Computed values

| Crystal | Space group | Method | Remark | Electron effective mass m* [mₑ] |
|---|---|---|---|---|
| HgGaAlTe2Se2 | C2 | DFT (PBEsol) | doubtful | 0.13 |
| Rb2Mg2AsSb | P4mm | DFT (PBEsol) | - | 0.14 |
| zinc tantalum oxide ZnTa2O6 | C2/m | DFT (r2SCAN) | - | 0.93 |
| SnTaAsO6 | P312 | hybrid DFT (HSE06) | - | 0.77 |